RPBE on r2SCAN geometries run on Hf (P63/mmc), I2 stacking fault on (0001), under 3% tensile strain along the plane's normal, counting the work against that constant stress (remark: not checked against measurements) finished: fault energy = 235 mJ/m²
RPBE on r2SCAN geometries run on Os (P63/mmc), I2 stacking fault on (0001), under 3% compressive strain along the plane's normal, counting the work against that constant stress (remark: not checked against measurements) finished: fault energy = 953 mJ/m²